crystal, space group, case, functional, remark, result
the reaction AlH(CH3)2Cl* + Ti(CH3)Cl2* → Al(CH3)2Cl* + TiH(CH3)Cl2* on Al-terminated γ-TiAl(110), -, -, optB88-vdW//rev-vdW-DF2, "the same calculation in rev-vdW-DF2 missed its lab check; a bond is so stretched that an adsorbate may be little more than its pieces; the saddle is only one stage's, and another may be higher; the barrier may be far too high, as the path may not begin at the reactant's lowest pose; the path may not begin at the reactant's pose; DFT didn't follow the whole path", reaction barrier referenced to the separately adsorbed reactants 0.26 eV
decomposition of adsorbed CCHCHC(C)CC to adsorbed CCHCHC(C)C and adsorbed atomic carbon on the Ir(211) surface, -, -, harmonic transition-state theory on RPBE//rev-vdW-DF2, -, log10(kf/s⁻¹) at 200 °C -6.8; log10(kf/s⁻¹) at 300 °C -3.3; log10(kf/s⁻¹) at 400 °C -0.9; log10 of the reverse reaction rate per site in s⁻¹ at unit coverages and 300 °C -4.9
formation of the CrOBr⁺/Br⁻ ion pair in electron collisions with free CrOBr2 molecules, -, -, CCSD(T)//ωB97X-D3(BJ), not checked against measurements; some of this molecule's thresholds have a large triples correction; spin-contaminated; a ground state's spin is unsure, 0 K thermochemical limit for the reaction 8.90 eV
amorphous InGaZnO4 of low density (4.75 g/cm³), -, "Zn atom (bonded to 4 O; 3.37 Å from the defect) at interstitial H (charge +1; as a hydroxyl; nearest metals In at 2.5 Å, In at 2.6 Å, In at 2.7 Å, Zn at 2.9 Å and Ga at 3.2 Å)", LAK on r²SCAN geometries, such values missed their lab check; a learned potential made the glass, ⁶⁷Zn NMR quadrupolar coupling parameter C_Q 27.6 MHz
NiAl(110) at a terrace Cl density of 4.3 per nm², -, "etch step *AlCl2 + *Cl → AlCl3(g) (the Al is an adatom, and takes Cl from the terrace), 0.92 nm² cell", r²SCAN+rVV10, not checked against measurements, "activation energy Ea 0.36 eV; Ea,rev (from the adsorbed products) 0.37 eV; overall energy barrier, desorption included (largest energy rise from any state to any later state) 2.01 eV"
aqueous Si-N bond rupture in the Si(OSiH3)(NH2)2-NHSiH3 cluster model of Si oxynitride with HF and H3O⁺ as co-reactants, -, "3 further explicit waters, etchant at 1 mol/L, its parts already together, associative path", ωB97M-V/SMD//B3LYP-D4, "this method missed its lab check; the change with temperature is unreliable; probably overstates the barrier, as another protonated group would leave first; ωB97M-V's Si-N barriers are far below those from measured etch rates", "Gibbs energy of activation at 80 °C taken as the largest increase from the reactants or any preceding minimum 20.1 kJ mol⁻¹; log10 k (Eyring, per bond, k in s⁻¹, 80 °C, 1 M preassociated etchant) 9.9"
a-HfO2 (6.7 OH/nm²), -, "reaction O-H* + AlMe3 → O-AlMe2* + CH4 (AlMe3 = trimethylaluminium), 1.19 nm² cell, gas at 10 Pa", transition-state theory on rev-vdW-DF2//r²SCAN+rVV10, this method missed its lab check on sticking probabilities; one patch of a glass that a learned potential made, Arrhenius parameter Ea for the rate constant from the adsorbed state at 250 °C 0.12 eV; log10(k/s⁻¹) from the adsorbed state at 250 °C 12.0; common logarithm of the rate coefficient for the reverse process (per second) at 250 °C -6.6; decadic logarithm of the reaction probability per incident molecule at 250 °C 0.0
adsorbed Al cluster of size n = 4 on Ag(111), -, "lowest form found, unreacted with the surface", RPBE, the same calculation in r2SCAN+rVV10 missed its lab check, energy gain per atom on clustering of isolated adatoms (positive if clustering is favourable) 0.60 eV; ΔE for detaching one adatom to infinite separation on the surface 0.97 eV; formation energy per atom with respect to bulk metal 0.53 eV; Eb = (E_slab + n E_atom − E_cluster/slab)/n 2.63 eV; ΔE of fission into supported clusters of size 2 and 2 1.12 eV
Be_Hf at the 180° domain wall on (010) in polar orthorhombic Hf0.5Zr0.5O2 (space group Pca2_1), -, "with the tetragonal pattern reversed and the polar layers in register, which is locally Pbca, cations ordered in planes that alternate along c, charge -2, defect at (0, 0, 0) of the non-polar parent's cell, one defect per 53 Å² of wall", PBEsol on r²SCAN+rVV10 geometries, "not checked against measurements; the two domains differ here, though by symmetry they shouldn't; uncorrected for its images' field, which can attract the wall", defect-to-DW binding energy (positive means attraction) -0.003 eV; abs(ΔE) between the two domains 0.014 eV
the gas-phase dissociative ionization e⁻ + Ta(NtBu)H → Ta(NtBu) + H⁺ + 2 e⁻, -, -, B2GP-PLYP-D3(BJ)//ωB97X-D3(BJ), not checked against measurements; a ground state's spin is unsure; lacks the spin-orbit correction, 0 K thermochemical limit for the reaction 16.16 eV
Mo65P35 as a non-crystalline solid, -, melt-quenched, GGA-PBEsol, a learned potential made the glass, density d 8.38 g/cc
gas-phase dissociative electron attachment e⁻ + SiH3(OMe) → SiH3 + OCH3⁻, -, -, B2GP-PLYP-D3(BJ)//ωB97X-D3(BJ), not checked against measurements, 0 K thermochemical limit for the reaction 3.19 eV
β-Si3N4, -, "oxygen-for-nitrogen substitution complexed with a carbon-for-silicon substitution, charge -2, spin 1/2, on the N site with 3 Si at a mean 1.74 Å, about C1 symmetry, nucleus: Si with 1 O at 1.64 Å, 3 N at 1.75 to 2.08 Å and 1 C at 1.95 Å, 1.95 Å from the atom with the most spin", PBEsol on HSE06 geometries, -, spin-up minus spin-down electron count in the atom's Voronoi cell 0.000 electrons
gaseous ZrF(OH)⁻, -, "doublet, anion of: fluoro(hydroxo)zirconium", ωB97X-D3(BJ), -, Zr–F distance 1.986 angstrom; Zr–O distance 1.977 angstrom; bond angle ∠(F–Zr–O) 162 degrees
Si(110) with a monolayer of H (one on each outermost Si atom), -, "etch step (*Si)(*SiH)2Si(OH) + HF(g) → (*Si)(*SiH)SiF(OH) + *SiH2 (HF breaking the Si-Si chain bond), 1.25 nm² cell", HSE06-D3(BJ)//r²SCAN+rVV10, r2SCAN+rVV10 missed its lab check on barriers, activation energy from the adsorbed state 2.05 eV; transition-state energy relative to the separated reactants 1.63 eV; reverse activation energy 1.73 eV
amorphous In-Ga-Zn-O (In:Ga:Zn = 4:1:1), -, "H atom (neighbours Zn at 1.99 Å (which has 4 O), In at 2.21 Å (4 O); nearest O at 2.35 and 2.38 Å) with the most spin in its sphere at interstitial H (charge 0; as H on metal; nearest metals Zn at 2.0 Å, In at 2.2 Å, Zn at 2.6 Å, In at 2.8 Å and In at 3.1 Å)", LAK on r²SCAN geometries, a learned potential made the glass; the structure isn't a minimum in HSE06; this form is never the stable one in HSE06, s-orbital spin population in the atom's PAW sphere 0.276 electrons
gaseous AlH(NCO), -, name: hydrido(isocyanato)aluminium, binary-encounter-Bethe (BEB) theory on Hartree-Fock orbitals with an ωB97M-V threshold, not checked against measurements, total ionisation cross section σ_ion for 70 eV electrons 7.50 Å²; total ionisation cross section σ_ion for 100 eV electrons 7.30 Å²; total ionisation cross section σ_ion for 200 eV electrons 5.84 Å²; total ionisation cross section σ_ion for 500 eV electrons 3.46 Å²; total ionisation cross section σ_ion for 1000 eV electrons 2.11 Å²
"aqueous conversion of [Ni(SO3)(H2O)5] (octahedral, triplet, ligand bound by 1 O) to [Ni(SO3)(H2O)4] (octahedral, triplet, ligand bound by 2 O)", -, "balanced by liquid water; ligand, in any protonation state: sulfite", LC-ωPBE-D3(BJ)/SMD//B3LYP-D4 with no outer waters, not checked against measurements, change in standard Gibbs free energy at 25 °C 3.4 kJ mol⁻¹
gaseous AlH(OSiH3), -, name: hydrido(siloxo)aluminium, ωB97M-V without VV10//ωB97X-D3(BJ), not checked against measurements, isotropic static electronic polarizability 10.1 Å3
isolated Co⁰–Mo⁰ atom pair, -, "lowest electronic state found, the interaction energy over the bare nuclei's repulsion", scalar-relativistic r²SCAN, not checked against measurements; r2SCAN's free Co atom has a configuration that isn't the lowest in CCSD(T), screening function χ at an internuclear separation of 1.5 Å 0.000477; screening function χ at an internuclear separation of 1.6 Å 0.000225; screening function χ at an internuclear separation of 1.8 Å -1.06e-05; screening function χ at an internuclear separation of 2 Å -0.000114
HfZrO4, P21, "Au on Zr's site, an ordered alloy, with the pure elements as reservoirs", HSE, a hybrid suits this metal reservoir poorly; not checked against measurements, formation energy at the VBM for charge state -3 20.93 eV
gas-phase EI fragmentation pathway GeO(OH)2 + e⁻ → Ge(OH)2 + O⁺ + 2e⁻, -, -, PBE0-D3(BJ)//ωB97X-D3(BJ), not checked against measurements, 0 K thermochemical limit for the reaction 17.22 eV
aqueous [Bi(C2O4)(H2O)6]⁺, -, "square antiprismatic, singlet, ligand bound by 2 carboxyl O; ligand, in any protonation state: oxalate", ωB97M-V/SMD//B3LYP-D4 with no outer waters, -, smallest Bi–O_carboxyl WBI 0.34; maximum Bi–O(carboxyl) Wiberg bond index (WBI) 0.37; Bi–Ow Wiberg bond index (min) 0.14; WBI_max(Bi–OH₂) 0.24
gas-phase reaction SiCl2I2 → SiCl2 + I2, -, -, ωB97M(2)//PBE0-D3(BJ), the same calculation in ωB97M-V missed its lab check on main-group barriers; the program warned about an electronic state, activation enthalpy at 298 K (one step) 331.7 kJ mol⁻¹